| crystal | case | method | remark | initial-state chemical shift of the O 1s binding energy from its mean in the defect-free film [eV] | change in the atom's initial-state O 1s binding energy on introducing the defect [eV] |
|---|---|---|---|---|---|
| a-InGaZnO4 (low density, 4.75 g/cc) | O atom (bonded to 1 Ga and 2 Zn; 3.11 Å from the defect) at an O vacancy holding one H (charge +1; as H on metal; the missing O was bonded to 1 Ga and 3 Zn; nearest metals Ga at 1.7 Å, Zn at 2.0 Å, Zn at 2.3 Å, Zn at 2.6 Å and Ga at 3.8 Å) | r2SCAN | not checked against measurements; a learned potential made the glass; without the cell's charged background, about 0.2 eV higher per unit of positive charge; with the core hole its sign may differ | 0.29 | 0.47 |